Simulation summary

| formula | symmetry | system | method | result | experimental value |
|---|---|---|---|---|---|
| double perovskite La2MgO6Sn | - | - | HSE06 | lattice thermal conductivity in its best direction at 300 K by the Boltzmann equation in HSE06 4.92 W/(m K) | - |
| Ge3P4 | P-43m, cubic | temperature: 300 | HSE06 | lattice thermal conductivity in its best direction at 300 K by the Boltzmann equation in HSE06 24.74 W/(m K); mean lattice thermal conductivity with one isotope of each element at 300 K by the Boltzmann equation in HSE06 29.98 W/(m K); share of the heat-carrying phonons' scattering that is by four-phonon collisions at 300 K by the Boltzmann equation in HSE06 6.4 %; free path beyond which half of the heat is carried at 300 K by the Boltzmann equation in HSE06 99.9 nm; lattice thermal conductivity along a at 300 K by the Boltzmann equation in HSE06 24.74 W/(m K); lattice thermal conductivity along b at 300 K by the Boltzmann equation in HSE06 24.74 W/(m K) | - |
| GaNaO4Pt | Imma, orthorhombic | - | HSE06 | lattice thermal conductivity in its best direction at 300 K by the Boltzmann equation in HSE06 27.86 W/(m K) | - |
| monoclinic As2Se3 | P21/c | temperature: 300 | HSE06+D3 | lattice thermal conductivity in its best direction at 300 K by the Boltzmann equation in HSE06 3.52 W/(m K); mean lattice thermal conductivity with one isotope of each element at 300 K by the Boltzmann equation in HSE06 2.25 W/(m K); share of the heat-carrying phonons' scattering that is by four-phonon collisions at 300 K by the Boltzmann equation in HSE06 7.4 %; free path beyond which half of the heat is carried at 300 K by the Boltzmann equation in HSE06 18.8 nm; lattice thermal conductivity along a at 300 K by the Boltzmann equation in HSE06 2.17 W/(m K); lattice thermal conductivity along b at 300 K by the Boltzmann equation in HSE06 0.95 W/(m K) | As2Se3 (amorphous): thermal conductivity 0.205 W/(m K) |
| AgAlHg2S4 | I-42m, tetragonal | temperature: 300 | HSE06 | lattice thermal conductivity in its best direction at 300 K by the Boltzmann equation in HSE06 0.90 W/(m K); mean lattice thermal conductivity with one isotope of each element at 300 K by the Boltzmann equation in HSE06 0.85 W/(m K); share of the heat-carrying phonons' scattering that is by four-phonon collisions at 300 K by the Boltzmann equation in HSE06 34.9 %; free path beyond which half of the heat is carried at 300 K by the Boltzmann equation in HSE06 55.6 nm; lattice thermal conductivity along a at 300 K by the Boltzmann equation in HSE06 0.90 W/(m K); lattice thermal conductivity along b at 300 K by the Boltzmann equation in HSE06 0.90 W/(m K) | - |
| SrZr(BO3)2 | R-3 | temperature: 300 | HSE06 | lattice thermal conductivity in its best direction at 300 K by the Boltzmann equation in HSE06 5.28 W/(m K); mean lattice thermal conductivity with one isotope of each element at 300 K by the Boltzmann equation in HSE06 4.75 W/(m K); share of the heat-carrying phonons' scattering that is by four-phonon collisions at 300 K by the Boltzmann equation in HSE06 8.5 %; free path beyond which half of the heat is carried at 300 K by the Boltzmann equation in HSE06 19.2 nm; lattice thermal conductivity along a at 300 K by the Boltzmann equation in HSE06 5.28 W/(m K); lattice thermal conductivity along b at 300 K by the Boltzmann equation in HSE06 5.28 W/(m K) | - |
| Ca2FP | Pmmn, orthorhombic | - | HSE06 | lattice thermal conductivity in its best direction at 300 K by the Boltzmann equation in HSE06 7.04 W/(m K) | - |
| tetrarooseveltite (bismuth arsenate) | - | temperature: 300 | HSE06 | lattice thermal conductivity in its best direction at 300 K by the Boltzmann equation in HSE06 2.29 W/(m K); mean lattice thermal conductivity with one isotope of each element at 300 K by the Boltzmann equation in HSE06 2.02 W/(m K); share of the heat-carrying phonons' scattering that is by four-phonon collisions at 300 K by the Boltzmann equation in HSE06 15.3 %; free path beyond which half of the heat is carried at 300 K by the Boltzmann equation in HSE06 2.3 nm; lattice thermal conductivity along a at 300 K by the Boltzmann equation in HSE06 2.29 W/(m K); lattice thermal conductivity along b at 300 K by the Boltzmann equation in HSE06 2.29 W/(m K) | - |
| Cd4S5Zn | R3m, rhombohedral | - | HSE06 | lattice thermal conductivity in its best direction at 300 K by the Boltzmann equation in HSE06 9.95 W/(m K) | - |
| BaO11P2Ta2 | R-3c, rhombohedral | temperature: 300 | HSE06 | lattice thermal conductivity in its best direction at 300 K by the Boltzmann equation in HSE06 1.41 W/(m K); mean lattice thermal conductivity with one isotope of each element at 300 K by the Boltzmann equation in HSE06 1.25 W/(m K); share of the heat-carrying phonons' scattering that is by four-phonon collisions at 300 K by the Boltzmann equation in HSE06 24.0 %; free path beyond which half of the heat is carried at 300 K by the Boltzmann equation in HSE06 2.2 nm; lattice thermal conductivity along a at 300 K by the Boltzmann equation in HSE06 1.41 W/(m K); lattice thermal conductivity along b at 300 K by the Boltzmann equation in HSE06 1.41 W/(m K) | - |
| wurtzite lanthanum nitride | - | - | HSE06 | lattice thermal conductivity in its best direction at 300 K by the Boltzmann equation in HSE06 46.04 W/(m K) | - |
| CsNdNb2O7 | Pmc21 | - | HSE06 | lattice thermal conductivity in its best direction at 300 K by the Boltzmann equation in HSE06 3.25 W/(m K) | - |
| K2NaAlP2 | Ibam | - | HSE06 | lattice thermal conductivity in its best direction at 300 K by the Boltzmann equation in HSE06 3.52 W/(m K) | - |
| BCa3O3P | P63/mmc, hexagonal | temperature: 300 | HSE06 | lattice thermal conductivity in its best direction at 300 K by the Boltzmann equation in HSE06 3.39 W/(m K); mean lattice thermal conductivity with one isotope of each element at 300 K by the Boltzmann equation in HSE06 3.09 W/(m K); share of the heat-carrying phonons' scattering that is by four-phonon collisions at 300 K by the Boltzmann equation in HSE06 11.8 %; free path beyond which half of the heat is carried at 300 K by the Boltzmann equation in HSE06 14.1 nm; lattice thermal conductivity along a at 300 K by the Boltzmann equation in HSE06 2.87 W/(m K); lattice thermal conductivity along b at 300 K by the Boltzmann equation in HSE06 2.87 W/(m K) | - |
| Ca2InN4Sb | Pmn21, orthorhombic | - | HSE06 | lattice thermal conductivity in its best direction at 300 K by the Boltzmann equation in HSE06 23.37 W/(m K) | - |
| beryllium diphosphide (BeP2) | C2/c, monoclinic | - | HSE06 | lattice thermal conductivity in its best direction at 300 K by the Boltzmann equation in HSE06 100.28 W/(m K) | - |
| ZnBeTe2 | P-4m2 | - | HSE06 | lattice thermal conductivity in its best direction at 300 K by the Boltzmann equation in HSE06 21.60 W/(m K) | - |
| S3Sr2Zn | Pnma, orthorhombic | - | HSE06 | lattice thermal conductivity in its best direction at 300 K by the Boltzmann equation in HSE06 2.62 W/(m K) | - |
| F4LaLi | I41/a, tetragonal | - | HSE06 | lattice thermal conductivity in its best direction at 300 K by the Boltzmann equation in HSE06 3.89 W/(m K) | - |
| MgTe3Zn2 | Cc, monoclinic | - | HSE06 | lattice thermal conductivity in its best direction at 300 K by the Boltzmann equation in HSE06 12.78 W/(m K) | - |
| N3Sc2Y | P-3m1, trigonal | - | HSE06 | lattice thermal conductivity in its best direction at 300 K by the Boltzmann equation in HSE06 16.76 W/(m K); share of the lattice thermal conductivity in HSE06 at 300 K that is left in grains of 50 nm 55.7 % | - |
| CBTSe (BaCu2SnSe4) | Ama2, orthorhombic | temperature: 300 | HSE06 | lattice thermal conductivity in its best direction at 300 K by the Boltzmann equation in HSE06 1.30 W/(m K); mean lattice thermal conductivity with one isotope of each element at 300 K by the Boltzmann equation in HSE06 1.15 W/(m K); share of the heat-carrying phonons' scattering that is by four-phonon collisions at 300 K by the Boltzmann equation in HSE06 7.5 %; free path beyond which half of the heat is carried at 300 K by the Boltzmann equation in HSE06 32.7 nm; lattice thermal conductivity along a at 300 K by the Boltzmann equation in HSE06 1.18 W/(m K); lattice thermal conductivity along b at 300 K by the Boltzmann equation in HSE06 0.94 W/(m K) | - |
| α-Hf2O(PO4)2 | C2/m | - | HSE06 | lattice thermal conductivity in its best direction at 300 K by the Boltzmann equation in HSE06 10.20 W/(m K) | - |
| wurtsalt ZnZrN2 | P3m1 | temperature: 300 | HSE06 | lattice thermal conductivity in its best direction at 300 K by the Boltzmann equation in HSE06 9.47 W/(m K); mean lattice thermal conductivity with one isotope of each element at 300 K by the Boltzmann equation in HSE06 9.49 W/(m K); share of the heat-carrying phonons' scattering that is by four-phonon collisions at 300 K by the Boltzmann equation in HSE06 9.0 %; free path beyond which half of the heat is carried at 300 K by the Boltzmann equation in HSE06 23.1 nm; lattice thermal conductivity along a at 300 K by the Boltzmann equation in HSE06 9.47 W/(m K); lattice thermal conductivity along b at 300 K by the Boltzmann equation in HSE06 9.47 W/(m K) | - |